Computed values

At the DFT-r2SCAN level, the (211) surface of Zr2Si (I4/mcm) shows an E$_{vac}$ − E$_{F}$ of 4.00 eV.
According to DFT-r2SCAN, the (110) surface of FeCu2Al2 (I4/mmm) has an E$_{vac}$ − E$_{F}$ of 4.84 eV.
At the DFT-r2SCAN level, the (11-24) surface of SrZnSi (P63/mmc) shows an E$_{vac}$ − E$_{F}$ of 3.40 eV.
According to DFT-r2SCAN, the (001) surface plane of FeCo$_{2}$Si$_{3}$ (No. 19) has an E$_{vac}$ − E$_{F}$ of 4.68 eV.
According to DFT-r2SCAN, the (31-1) surface of Zr3TiC4 (C2/m) has an E$_{vac}$ − E$_{F}$ of 4.12 eV.
At the DFT-PBEsol level, the (0001) surface of Hf3TaWSi3N (P-31m) shows an E$_{vac}$ − E$_{F}$ of 3.71 eV.
According to DFT-r2SCAN, the (11$\bar{2}$2) surface plane of MnNi$_{5}$Ge$_{3}$ (No. 193) has an E$_{vac}$ − E$_{F}$ of 4.65 eV.
According to DFT-r2SCAN, the (010) surface plane of NiZn$_{3}$ (No. 8) (NSP calculation) has an E$_{vac}$ − E$_{F}$ of 4.68 eV.
According to DFT-r2SCAN, the (210) surface plane of TiIrGe (No. 62) has an E$_{vac}$ − E$_{F}$ of 4.57 eV.
At the DFT-r2SCAN level, the (010) surface plane of SrIrZn (No. 63) shows an E$_{vac}$ − E$_{F}$ of 2.35 eV.
At the DFT-r2SCAN level, the (11$\bar{2}$0) surface plane of Ag$_{4}$CrSn$_{3}$Te$_{8}$ (No. 166) shows an E$_{vac}$ − E$_{F}$ of 4.79 eV.
At the DFT-PBEsol level, the (001) surface of Zr4NiGe (I422) (no spin) shows an E$_{vac}$ − E$_{F}$ of 4.22 eV.
According to DFT-r2SCAN, the (116) surface plane of ZrCo$_{2}$Al$_{5}$ (No. 139) has an E$_{vac}$ − E$_{F}$ of 4.23 eV.
At the DFT-r2SCAN level, the (0001) surface of AgAu2 (P-3m1) shows an E$_{vac}$ − E$_{F}$ of 4.96 eV.
According to r²SCAN+rVV10, the (21$\bar{3}$0) surface plane of KCu$_{2}$Au$_{3}$ (No. 191) has an E$_{vac}$ − E$_{F}$ of 3.79 eV.
According to DFT-r2SCAN, the (112) surface plane of TaGa$_{2}$Al (No. 119) has an E$_{vac}$ − E$_{F}$ of 4.36 eV.
According to DFT-r2SCAN, the (10$\bar{1}$3) surface plane of Ti$_{3}$O (No. 180) has an E$_{vac}$ − E$_{F}$ of 3.90 eV.
At the DFT-r2SCAN level, the (10$\bar{2}$) surface plane of Ti$_{2}$GeSeS$_{4}$ (No. 11) shows an E$_{vac}$ − E$_{F}$ of 5.08 eV.
According to DFT-r2SCAN, the (311) surface plane of AlV$_{2}$O$_{4}$ (No. 227) has an E$_{vac}$ − E$_{F}$ of 3.74 eV.
At the DFT-r2SCAN level, the (001) surface plane of La$_{3}$Al$_{2}$O$_{7}$ (No. 139) shows an E$_{vac}$ − E$_{F}$ of 2.81 eV.
According to DFT-r2SCAN, the (211) surface plane of HfNiAl (No. 74) (NSP calculation) has an E$_{vac}$ − E$_{F}$ of 4.09 eV.
According to DFT-r2SCAN, the (0001) surface of ZrTe (R-3m) has an E$_{vac}$ − E$_{F}$ of 4.94 eV.
According to DFT-r2SCAN, the (10-12) surface plane of SmPd2Pb (P63/mmc) has an E$_{vac}$ − E$_{F}$ of 3.66 eV.
According to DFT-r2SCAN, the (100) surface plane of Ti$_{4}$As$_{3}$ (No. 220) has an E$_{vac}$ − E$_{F}$ of 4.17 eV.